Calculations on a (11-20)-oriented surface of KBiSe2 (R3m) (6.3 Å film) with hybrid DFT (HSE06) yield a surface energy per unit area of 0.41 J/m².

Calculations on SnGeTe2S2 (C2) with DFT (PBEsol) yield a harmonic average of the effective mass of holes over crystal directions of 0.784 m₀ and an energy relative to the composition-weighted average of SnGeS4 and SnGeTe4 in their I-4 forms of 14.55 meV atom⁻¹.

With DFT (r2SCAN), we obtain for ScZr5Ru4 (P4/mmm) a calculated bandgap of 0.00 eV.

Calculations on neutral Ir_i in Ir3RhSi4 (Pm) (32-atom cell) with hybrid DFT (HSE06) (remark: doubtful: a label or description may not fit the structure that was computed) yield a density of states within about 0.4 eV of the Fermi energy of 0.233 states/eV per atom.